[r²SCAN molecular dynamics] bare GaSb(110), recoil ejection of Ga from the surface, kick along the outward normal to the Ga atom, which has 3 Ga-Sb bonds to the surface and lies 0.77 Å below the highest atom, 1.58 nm² cell at 0 K, one trajectory after a recoil of 5.505 eV: F_restoring on Ga at t = 14.65 fs = 1.79 eV/Å, F_restoring on Ga at t = 27.32 fs = 2.01 eV/Å, F_restoring on Ga at t = 44.29 fs = 0.80 eV/Å, F_restoring on Ga at t = 62.57 fs = 0.52 eV/Å, F_restoring on Ga at t = 78.45 fs = 0.73 eV/Å, F_restoring on Ga at t = 98.88 fs = 0.98 eV/Å